{"formula": "LiCaTa2O6F", "sg": "Imma", "case": "(101) surface", "xc": "r²SCAN", "remark": "may be polar", "surface energy per unit area [J/m²]": 1.24}
{"formula": "Cd2Sn2SbAs3", "sg": "C2", "case": "(111) surface", "xc": "r2SCAN+rVV10", "surface energy per unit area [J/m²]": 0.61}
{"formula": "strontium copper silicide SrCu2Si2", "sg": "I4/mmm, tetragonal", "case": "(101) facet", "xc": "r²SCAN", "surface energy per unit area [J/m²]": 1.14}
{"formula": "Co19Si8B4 (100)", "sg": "C2, monoclinic", "xc": "r²SCAN", "surface energy per unit area [J/m²]": 2.55}